Calculated properties

formula	method	remark	electronic reaction energy [eV]	reaction free energy with each gas at 1 bar (200 °C) [eV]	reaction free energy with each gas at 1 bar (300 °C) [eV]	reaction free energy with each gas at 1 bar (400 °C) [eV]
the reaction 3 WOF4(g) + 3/2 CH3CH2I(g) → W(s) + 2 WF6(g) + 3 CO(g) + 3 H2(g) + 3/2 HI(g)	optB88-vdW//rev-vdW-DF2	this method missed its lab check, putting depositions too far uphill	7.15	3.31	2.68	2.06